Simulation summary

When heavily B-doped ZnO (P6₃mc) at a doping level of 5.9×10²⁰ cm⁻³ (1.39% of Zn replaced) (neutral dopants in a periodic supercell, undoped r2SCAN lattice parameters, without SOC) is calculated with DFT-r2SCAN (remark: not checked against measurements), the electron–dopant coupling strength (RMS matrix element × cell volume, Δk = 0.40 Å⁻¹, 0.54 eV from the CB edge) is 61 eV Å³.